Simulation summary

r2SCAN meta-GGA run on lithium barium scandium fluoride (LiBaScF6) [F-43m, No. 216] finished: εs = 9.7
DFT (PBEsol) run on potassium sodium silver chloride (KNa2Ag2Cl5) [I4/mmm, No. 139] finished: εs = 18.5
r2SCAN meta-GGA run on SbAsF6 [Fdd2, No. 43] finished: εs = 5.9
r²SCAN+rVV10 run on sodium lithium fluoride (NaLiF2) [R3m, No. 160] finished: εs = 6.3
r2SCAN meta-GGA run on Li-Sc-Mg-Sn compound LiScMg2Sn2 [P-4m2, No. 115] finished: εs = 19.2
r2SCAN meta-GGA run on cubic spinel CuIn5S8 finished: εs = 13.2
r²SCAN+rVV10 run on CsScSe2 [R-3m] finished: εs = 13.7
HSE06 hybrid DFT run on cubic BaZrO3 [Pm-3m] finished: εs = 55.1; vs measured: static permittivity 43 (ceramic, at 1 MHz)
r2SCAN meta-GGA run on defect chalcopyrite CdAl2S4 finished: εs = 7.6
r²SCAN+rVV10 run on GeI2 [Pnma, No. 62] finished: εs = 30.4
r²SCAN+rVV10 run on AgC2N3 [Cmcm, No. 63] finished: εs = 7.3
r2SCAN meta-GGA run on Pb2(BO3)F [P63/m, No. 176] finished: εs = 18.6
r2SCAN meta-GGA run on beryllium tin fluoride (BeSnF4) [P21, No. 4] finished: εs = 8.2
r²SCAN+rVV10 run on Rb2AgRhI6 [P-3m1] finished: εs = 9.2
r2SCAN meta-GGA run on LiBaIrH6 [R3m] finished: εs = 11.7
r²SCAN+D4 run on mercury cadmium oxide (HgCdO2) [C2/m, No. 12] finished: εs = 9.5
r2SCAN meta-GGA run on RbScO2 [R-3m] finished: εs = 17.3
r²SCAN+rVV10 run on NaZrHO2 [P4mm] finished: εs = 26.1
r²SCAN+rVV10 run on Cs2MoO2S2 [C2/c] finished: εs = 6.0
r²SCAN+rVV10 run on potassium tin antimonide (KSnSb) [P63mc, No. 186] finished: εs = 11.9
HSE06 hybrid DFT run on BaMg2F6 [Fm-3m] finished: εs = 7.8
DFT (PBE) run on gallium aluminum vanadium oxide (GaAlV2O8) [Cm, No. 8] finished: εs = 25.2
r2SCAN meta-GGA run on lithium radium fluoride (LiRaF3) [P63/mmc, No. 194] finished: εs = 12.9
r²SCAN+rVV10 run on K6HgTe4 [P63mc] finished: εs = 7.8